Computed values

r2SCAN-D4//ωB97X-D3(BJ) run on gas-phase dissociation BMe3(NH3) → BMe3 + NH3 (remark: not checked against measurements) finished: bond dissociation energy at 0 K = 0.52 eV
ωB97M-V//ωB97X-D3(BJ) run on GaCl(AsH3) → Ga(AsH3) + Cl (gas phase) (remark: not checked against measurements) finished: bond dissociation energy at 0 K = 4.76 eV
CCSD(T)//ωB97X-D3(BJ) run on S3 → S2 + S (gas phase), parent molecule: trisulfur (remark: not checked against measurements; spin-contaminated) finished: bond dissociation energy at 0 K = 2.48 eV
ωB97M-V//ωB97X-D3(BJ) run on gas-phase dissociation SbH(NHMe)2 → Sb(NHMe)2 + H (remark: not checked against measurements) finished: bond dissociation energy at 0 K = 2.74 eV